First-principles data

According to optB88-vdW//r2SCAN+rVV10, the reaction C4H10N* + H2 → BuNH2 + H* at a full inhibitor layer of butylamine (bound by BuNH2 → C4H10N* + ½ H2; 5.6 per nm²) on clean TiN(100) surface (A = 1.78 nm² per cell) (remark: r2SCAN+rVV10 missed its lab check on layers' densities and losses) has a surface reaction barrier starting from the adsorbed state of 0.30 eV, a ΔE‡ relative to the separated reactants of 0.26 eV, a reaction energy to the adsorbed products, relative to the separated reactants of -0.28 eV, a reaction energy from the separated reactants to the separated products of 1.71 eV, a net reaction energy with reactants and products at infinite separation and the surface annealed of 1.35 eV and a by-product desorption energy of 1.99 eV.